DFT results

1. ThBeGe [P63/mmc]: r2SCAN phonon-limited resistivity at 300 K along the most conductive direction (r2SCAN) 12.52 μΩ cm, ratio of the largest to the smallest principal resistivity calculated with r2SCAN 1.31, Ziman resistivity ρ_e-ph at T = 77 K (r²SCAN) 1.80 μΩ cm, phonon-limited temperature coefficient of resistivity α (r2SCAN, 300 K) 0.39 % per K, Drude relaxation time at 300 K 36.4 fs, intraband plasma energy at the r2SCAN level 3.15 eV
2. LaZn2Al2 [I4/mmm]: r2SCAN phonon-limited resistivity at 300 K along the most conductive direction (r2SCAN) 11.56 μΩ cm, ratio of the largest to the smallest principal resistivity calculated with r2SCAN 1.99, Ziman resistivity ρ_e-ph at T = 77 K (r²SCAN) 2.15 μΩ cm, phonon-limited temperature coefficient of resistivity α (r2SCAN, 300 K) 0.37 % per K, electron transport lifetime τ_tr at 300 K (Drude model, r2SCAN) 15.3 fs, intraband plasma energy at the r2SCAN level 4.81 eV
3. CaZnGeH [P4/nmm]: r2SCAN phonon-limited resistivity at 300 K along the most conductive direction (r2SCAN) 18.12 μΩ cm
4. CsBaAu4 [P6/mmm]: r2SCAN phonon-limited resistivity at 300 K along the most conductive direction (r2SCAN) 16.28 μΩ cm, ratio of the largest to the smallest principal resistivity calculated with r2SCAN 5.86, Ziman resistivity ρ_e-ph at T = 77 K (r²SCAN) 5.19 μΩ cm, phonon-limited temperature coefficient of resistivity α (r2SCAN, 300 K) 0.34 % per K, Drude relaxation time at 300 K 14.6 fs, intraband plasma energy at the r2SCAN level 3.87 eV
5. ScMoRu2 [Fm-3m]: r2SCAN phonon-limited resistivity at 300 K along the most conductive direction (r2SCAN) 60.10 μΩ cm, ratio of the largest to the smallest principal resistivity calculated with r2SCAN 1, Ziman resistivity ρ_e-ph at T = 77 K (r²SCAN) 9.82 μΩ cm, phonon-limited temperature coefficient of resistivity α (r2SCAN, 300 K) 0.36 % per K, electron transport lifetime τ_tr at 300 K (Drude model, r2SCAN) 5.1 fs, intraband plasma energy at the r2SCAN level 4.00 eV
6. antiperovskite Lu3InN: r2SCAN phonon-limited resistivity at 300 K along the most conductive direction (r2SCAN) 22.89 μΩ cm, ratio of the largest to the smallest principal resistivity calculated with r2SCAN 1, Ziman resistivity ρ_e-ph at T = 77 K (r²SCAN) 3.73 μΩ cm, phonon-limited temperature coefficient of resistivity α (r2SCAN, 300 K) 0.38 % per K, Drude relaxation time at 300 K 18.7 fs, intraband plasma energy at the r2SCAN level 3.38 eV
7. thorium diboride [P6/mmm]: r2SCAN phonon-limited resistivity at 300 K along the most conductive direction (r2SCAN) 12.66 μΩ cm, ratio of the largest to the smallest principal resistivity calculated with r2SCAN 1.16, Ziman resistivity ρ_e-ph at T = 77 K (r²SCAN) 1.42 μΩ cm, phonon-limited temperature coefficient of resistivity α (r2SCAN, 300 K) 0.46 % per K, electron transport lifetime τ_tr at 300 K (Drude model, r2SCAN) 17.4 fs, intraband plasma energy at the r2SCAN level 4.49 eV
8. NaLiAu [Fmmm]: r2SCAN phonon-limited resistivity at 300 K along the most conductive direction (r2SCAN) 3.21 μΩ cm, ratio of the largest to the smallest principal resistivity calculated with r2SCAN 3.84, Ziman resistivity ρ_e-ph at T = 77 K (r²SCAN) 1.11 μΩ cm, phonon-limited temperature coefficient of resistivity α (r2SCAN, 300 K) 0.362 % per K, electron transport lifetime τ_tr at 300 K (Drude model, r2SCAN) 21.3 fs, intraband plasma energy at the r2SCAN level 6.03 eV
9. GaHf2GeTe2 [P-4m2]: r2SCAN phonon-limited resistivity at 300 K along the most conductive direction (r2SCAN) 15.27 μΩ cm, ratio of the largest to the smallest principal resistivity calculated with r2SCAN 5.65, Ziman resistivity ρ_e-ph at T = 77 K (r²SCAN) 3.39 μΩ cm, phonon-limited temperature coefficient of resistivity α (r2SCAN, 300 K) 0.358 % per K, electron transport lifetime τ_tr at 300 K (Drude model, r2SCAN) 16.9 fs, intraband plasma energy at the r2SCAN level 3.71 eV
10. Heusler YMgZn2: r2SCAN phonon-limited resistivity at 300 K along the most conductive direction (r2SCAN) 11.36 μΩ cm, ratio of the largest to the smallest principal resistivity calculated with r2SCAN 1, electron-phonon resistivity at 77 K in the Ziman approximation 2.02 μΩ cm, phonon-limited temperature coefficient of resistivity α (r2SCAN, 300 K) 0.35 % per K, electron transport lifetime τ_tr at 300 K (Drude model, r2SCAN) 13.5 fs, intraband plasma energy at the r2SCAN level 5.66 eV
11. ThPb3 [Pm-3m]: r2SCAN phonon-limited resistivity at 300 K along the most conductive direction (r2SCAN) 26.17 μΩ cm, ratio of the largest to the smallest principal resistivity calculated with r2SCAN 1, Ziman resistivity ρ_e-ph at T = 77 K (r²SCAN) 6.16 μΩ cm, phonon-limited temperature coefficient of resistivity α (r2SCAN, 300 K) 0.34 % per K, electron transport lifetime τ_tr at 300 K (Drude model, r2SCAN) 4.3 fs, intraband plasma energy at the r2SCAN level 6.63 eV
12. ScNi [Pm-3m]: r2SCAN phonon-limited resistivity at 300 K along the most conductive direction (r2SCAN) 8.32 μΩ cm, ratio of the largest to the smallest principal resistivity calculated with r2SCAN 1, Ziman resistivity ρ_e-ph at T = 77 K (r²SCAN) 1.43 μΩ cm, phonon-limited temperature coefficient of resistivity α (r2SCAN, 300 K) 0.36 % per K, Drude relaxation time at 300 K 13.5 fs, intraband plasma energy at the r2SCAN level 6.60 eV
13. SrAuIn2 [Cmcm]: r2SCAN phonon-limited resistivity at 300 K along the most conductive direction (r2SCAN) 19.43 μΩ cm, ratio of the largest to the smallest principal resistivity calculated with r2SCAN 1.37, Ziman resistivity ρ_e-ph at T = 77 K (r²SCAN) 4.95 μΩ cm, phonon-limited temperature coefficient of resistivity α (r2SCAN, 300 K) 0.342 % per K, electron transport lifetime τ_tr at 300 K (Drude model, r2SCAN) 12.7 fs, intraband plasma energy at the r2SCAN level 4.10 eV
14. Nb2TcOs [Fm-3m]: r2SCAN phonon-limited resistivity at 300 K along the most conductive direction (r2SCAN) 28.56 μΩ cm
15. SrZnSi [P-6m2]: r2SCAN phonon-limited resistivity at 300 K along the most conductive direction (r2SCAN) 42.04 μΩ cm, ratio of the largest to the smallest principal resistivity calculated with r2SCAN 2.11, Ziman resistivity ρ_e-ph at T = 77 K (r²SCAN) 7.24 μΩ cm, phonon-limited temperature coefficient of resistivity α (r2SCAN, 300 K) 0.37 % per K, electron transport lifetime τ_tr at 300 K (Drude model, r2SCAN) 12.1 fs, intraband plasma energy at the r2SCAN level 2.82 eV
16. ScWTcOs [P4/nmm]: r2SCAN phonon-limited resistivity at 300 K along the most conductive direction (r2SCAN) 10.29 μΩ cm, ratio of the largest to the smallest principal resistivity calculated with r2SCAN 1, Ziman resistivity ρ_e-ph at T = 77 K (r²SCAN) 1.34 μΩ cm, phonon-limited temperature coefficient of resistivity α (r2SCAN, 300 K) 0.375 % per K, electron transport lifetime τ_tr at 300 K (Drude model, r2SCAN) 45.9 fs, intraband plasma energy at the r2SCAN level 3.22 eV
17. CaGaN [P4/nmm]: r2SCAN phonon-limited resistivity at 300 K along the most conductive direction (r2SCAN) 9.95 μΩ cm, ratio of the largest to the smallest principal resistivity calculated with r2SCAN 8.94, Ziman resistivity ρ_e-ph at T = 77 K (r²SCAN) 2.32 μΩ cm, phonon-limited temperature coefficient of resistivity α (300 K) 0.377 % per K, electron transport lifetime τ_tr at 300 K (Drude model, r2SCAN) 19.4 fs, intraband plasma energy at the r2SCAN level 4.22 eV
18. SrMg2Zn2 [I4/mmm]: r2SCAN phonon-limited resistivity at 300 K along the most conductive direction (r2SCAN) 10.04 μΩ cm, ratio of the largest to the smallest principal resistivity calculated with r2SCAN 1.06, Ziman resistivity ρ_e-ph at T = 77 K (r²SCAN) 1.91 μΩ cm, phonon-limited temperature coefficient of resistivity α (r2SCAN, 300 K) 0.353 % per K, electron transport lifetime τ_tr at 300 K (Drude model, r2SCAN) 11.0 fs, intraband plasma energy at the r2SCAN level 6.55 eV
19. Ac3InN [Pm-3m]: r2SCAN phonon-limited resistivity at 300 K along the most conductive direction (r2SCAN) 40.46 μΩ cm, ratio of the largest to the smallest principal resistivity calculated with r2SCAN 1, Ziman resistivity ρ_e-ph at T = 77 K (r²SCAN) 7.38 μΩ cm, phonon-limited temperature coefficient of resistivity α (r2SCAN, 300 K) 0.36 % per K, electron transport lifetime τ_tr at 300 K (Drude model, r2SCAN) 12.5 fs, intraband plasma energy at the r2SCAN level 3.12 eV
20. Sr3Cu4 [R-3m]: r2SCAN phonon-limited resistivity at 300 K along the most conductive direction (r2SCAN) 10.23 μΩ cm, ratio of the largest to the smallest principal resistivity calculated with r2SCAN 1.42, Ziman resistivity ρ_e-ph at T = 77 K (r²SCAN) 2.20 μΩ cm, phonon-limited temperature coefficient of resistivity α (r2SCAN, 300 K) 0.348 % per K, electron transport lifetime τ_tr at 300 K (Drude model, r2SCAN) 22.8 fs, intraband plasma energy at the r2SCAN level 4.35 eV
21. Nb3GeH [P42/mmc]: r2SCAN phonon-limited resistivity at 300 K along the most conductive direction (r2SCAN) 99.97 μΩ cm, ratio of the largest to the smallest principal resistivity calculated with r2SCAN 1.01, Ziman resistivity ρ_e-ph at T = 77 K (r²SCAN) 14.19 μΩ cm, phonon-limited temperature coefficient of resistivity α (300 K) 0.368 % per K, electron transport lifetime τ_tr at 300 K (Drude model, r2SCAN) 9.2 fs, intraband plasma energy at the r2SCAN level 2.30 eV
22. YPd2Al3 [P6/mmm]: r2SCAN phonon-limited resistivity at 300 K along the most conductive direction (r2SCAN) 10.74 μΩ cm, ratio of the largest to the smallest principal resistivity calculated with r2SCAN 1.6, Ziman resistivity ρ_e-ph at T = 77 K (r²SCAN) 2.21 μΩ cm, phonon-limited temperature coefficient of resistivity α (300 K) 0.37 % per K, electron transport lifetime τ_tr at 300 K (Drude model, r2SCAN) 11.5 fs, intraband plasma energy at the r2SCAN level 5.45 eV
23. rocksalt titanium carbide: r2SCAN phonon-limited resistivity at 300 K along the most conductive direction (r2SCAN) 11.71 μΩ cm, ratio of the largest to the smallest principal resistivity calculated with r2SCAN 1, electron-phonon resistivity at 77 K in the Ziman approximation 0.40 μΩ cm, phonon-limited temperature coefficient of resistivity α (r2SCAN, 300 K) 0.56 % per K, electron transport lifetime τ_tr at 300 K (Drude model, r2SCAN) 28.7 fs, intraband plasma energy at the r2SCAN level 3.82 eV
24. V4AlGeC2 [P-6m2]: r2SCAN phonon-limited resistivity at 300 K along the most conductive direction (r2SCAN) 12.92 μΩ cm, ratio of the largest to the smallest principal resistivity calculated with r2SCAN 6.02, Ziman resistivity ρ_e-ph at T = 77 K (r²SCAN) 1.48 μΩ cm, phonon-limited temperature coefficient of resistivity α (300 K) 0.44 % per K, electron transport lifetime τ_tr at 300 K (Drude model, r2SCAN) 18.9 fs, intraband plasma energy at the r2SCAN level 3.81 eV